Within HSE, hexagonal ReB₂ is found to have an incompressibility of 370 GPa. Measurements on ReB2 (P63/mmc) find a bulk modulus of 334 GPa.

yellow-phase CsSnI3 (Pnma) (on the r2SCAN+rVV10 structure) was studied in HISS, where its calculated Eg^dir equals 2.95 eV.

delafossite CuGaO₂ (R-3m) was studied in PBE+D3, where its lattice parameter along the a axis equals 2.986 Å and its length of lattice vector c equals 17.256 Å. Experimentally, it has a = 2.977, c = 17.171 Å (delafossite).

Within G₀W₀@r2SCAN with spin-orbit coupling, rock salt NiO (geometry: r2SCAN+U) is found to have a calculated band gap of 3.66 eV. In the lab, it shows a band gap of 4.0 eV (rock-salt, approximate, gap for the d states).